Cu6ThO8 in Fm-3m, temperature: 300, grain: 50 / Boltzmann equation in PET-OMat, on a structure that the potential relaxed and DFT didn't / mean lattice thermal conductivity at 300 K by the Boltzmann equation in a learned potential 9.50 W/(m K) / lattice thermal conductivity in its best direction at 300 K by the Boltzmann equation in a learned potential 9.50 W/(m K) / lattice thermal conductivity in its worst direction at 300 K by the Boltzmann equation in a learned potential 9.50 W/(m K) / ratio of the best direction's lattice thermal conductivity to the worst's at 300 K by the Boltzmann equation in a learned potential 1.00 / mean lattice thermal conductivity with one isotope of each element at 300 K by the Boltzmann equation in a learned potential 9.57 W/(m K) / mean width of the phonons, as a share of their frequency, at 300 K by the Boltzmann equation in a learned potential 2.24 %